| compound | case | theory | remark | E(+2/+1) − E_V in terms of the 4H-SiC valence band edge [eV] | E(+1/0) − E_V in terms of the 4H-SiC valence band edge [eV] |
|---|---|---|---|---|---|
| N on Si's site with added H near the interface of nitrided SiO2 on 4H-SiC(11-20) | site 2.3 Å into 4H-SiC from slab interface 1 | HSE06 | one site in one model; a metastable level; the passivant doesn't stay bonded at the defect; includes a wider rearrangement of the stack; its depth differs with its charge; this method missed its lab check | 1.32 | 0.61 |